Calculated properties

We ran PBEsol on the (0 1 0) facet of La$_{3}$Rh$_{2}$In$_{3}$ [C2/m, #12] (11.9 Å film) and found that its surface energy is 1.20 J/m2.
We ran HSEsol on Sr$_{2}$AgGe$_{2}$ [C2/m, #12] and found that its density of states within about 0.4 eV of the Fermi level is 0.310 states/eV per atom.
When the (1 0 0) facet of MgPb$_{4}$Se$_{5}$ [C2/m, #12] (18.3 Å film) is calculated with PBEsol, the electron affinity is 3.62 eV.
We ran r2SCAN on a sheet of CaOBr [C2/m] (1 layer) (remark: doubtful: it includes the strain energy of another functional's geometry) and found that its energy of formation is -2.26 eV/atom.
When ScB4 [P4/mbm] is calculated with HSE06, the calculated band gap is 0.00 eV.
When the (1 0 0) facet of Pt$_{4}$CuSn [C2/m, #12] (8.8 Å film) is calculated with HSE06, the density of states within about 0.2 eV of the Fermi level is 0.387 states/eV per atom.
When neutral Al on the In site (Al$_\text{In}$) in InGa$_{2}$AlAs$_{4}$ [I$\bar{4}$, #82] (32-atom cell, from the pure elements) is calculated with LDA (remark: doubtful: it includes the strain energy of another functional's geometry), the defect formation energy is -0.43 eV.
We ran SevenNet-0 (machine-learned potential) on a neutral Ni vacancy (V$_\text{Ni}$) (3-fold site) in Fe$_{3}$Ni$_{20}$B$_{6}$ [Fm$\bar{3}$m, #225] (29-atom cell, from the pure elements) and found that its defect formation energy is 1.05 eV.
We ran PET-MAD-S 1.6 (machine-learned potential) on MgY$_{2}$ZnCd$_{3}$ [Cm, #8] and found that its transverse speed of sound in a polycrystal is 2.014 km/s and its elastic Debye temperature is 235.4 K.
We ran PBEsol on an Au dopant on a Pt site (Au$_\text{Pt}$) (site 1 of 3) in Pt$_{5}$Ni$_{3}$Cu$_{8}$ [C2/m, #12] (1 in 15) and found that its density of states within about 0.4 eV of the Fermi level is 0.762 states/eV per atom.
We ran r2SCAN on the (1 0 0) facet of BaIr$_{2}$In$_{5}$ [Immm, #71] (10.9 Å film) and found that its work function is 3.84 eV.
When the (10$\bar{1}$1) facet of Pd$_{4}$Ag [R$\bar{3}$m, #166] (9.5 Å film) is calculated with r2SCAN, the work function is 4.83 eV.